BeMoSiO6 in P1 was studied in r2SCAN, where its mean atomic volume equals 13 A^3/atom. MgPdTe in F-43m was studied in r2SCAN+rVV10, where its crystal density equals 6.75 g/cm^3, its decomposition energy (negative if stable) equals 28 meV per atom, its energy of cohesion equals 3.66 eV atom⁻¹ and its DOS(EF) equals 0.03 per eV per atom. ZrCo₃Ge₃ in R3̄m, No. 166 was studied in r2SCAN, where its mean atomic volume equals 14 A^3/atom. CaCoCrVSe₆ in P1̄, No. 2 was studied in r2SCAN, where its computed band gap Eg equals 0.0 eV.